At the HSE level, a 2D sheet of ZrS$_2$ (zirconium disulphide) shows an electron affinity χ of 5.2 eV.
According to LDA, a 2D sheet of Bi$_2$GeTe$_4$ (remark: doubtful) has an electron affinity χ of 4.4 eV.
According to r²SCAN, a sheet of MoS2 (two layers, turned 180°, S over Mo) has an electron affinity χ of 4.3 eV.
At the PBE+D3(BJ) level, a 2D sheet of InS (indium(II) sulfide) (two layers, turned 180°, S over a hollow) shows an electron affinity χ of 4.7 eV.
At the revPBE+D3(BJ)+SOC level, a 2D sheet of CdI$_2$ (cadmium diiodide) (two layers, parallel, I over I) shows an electron affinity χ of 3.7 eV.
At the SCAN level, a 2D sheet of Tl$_2$O (dithallium oxide) shows an electron affinity χ of 3.9 eV.
According to HSE, a 2D sheet of InSe (indium(II) selenide) has an electron affinity χ of 4.1 eV.
According to r2SCAN+D3(BJ), a 2D sheet of Bi$_2$Se$_2$Te has an electron affinity χ of 4.7 eV.
According to SCAN, a sheet of InGaS2 (two layers, turned 180°, S over a hollow) (remark: doubtful) has an electron affinity χ of 4.2 eV.
At the PBE+D3(BJ) level, a sheet of InGaSSe (two layers, turned 180°, Se over a hollow) shows an electron affinity χ of 4.7 eV.
According to HSE06@PBE, a 2D sheet of WS$_2$ (tungsten(IV) sulfide) (two layers, turned 180°, S over W) has an electron affinity χ of 3.6 eV.
At the r2SCAN+D3(BJ) level, a sheet of InTe (two layers, parallel, Te over a hollow) shows an electron affinity χ of 3.9 eV.
At the PBE+D3 level, a 2D sheet of BiSSbTe$_2$ (two layers, parallel, Te over S) (remark: doubtful) shows an electron affinity χ of 4.4 eV.
According to rev-vdW-DF2, a 2D sheet of Bi$_2$SeTe$_2$ (two layers, turned 180°, Te over Se) (remark: doubtful) has an electron affinity χ of 5.4 eV.
According to PBE+D3(BJ), a 2D sheet of BrClNi (two layers, parallel, Cl over Ni) (remark: doubtful) has an electron affinity χ of 5.0 eV.
According to r²SCAN, a 2D sheet of HfSe$_2$ (hafnium(IV) selenide) (two layers, turned 180°, Se over a deeper Se) (remark: doubtful) has an electron affinity χ of 5.0 eV.